First-principles data

Crystal; Space group; Case; Theory; Remark; Calculated energy band gap [eV]
NaScSe₂; P3̄m1, No. 164; -; HSE06; -; 2.2
CaZnP; C2/m; +1% uniaxial strain along [010]; GW (G0W0@r2SCAN); -; 1.3
TiNiP; P6̄m2, No. 187; -; HISS; -; 0.0
AlB₃N₄; P4̄m2, No. 115; -; GW (G0W0@HSE06); -; 5.2
TiNbGeC; P6₃mc, No. 186; -; r²SCAN; -; 0.0
ZnGaSnSb₃; Imm2, No. 44; -; HSE06; doubtful; 0.2
Mg6HfZr2In3; C2/m; -; GGA-PBEsol; -; 0.0
Ba₂V₂Se₂OF₂; I4/mmm, No. 139; +1.5% uniaxial strain along [100], other dimensions held; HSE06; not the ground state; 1.7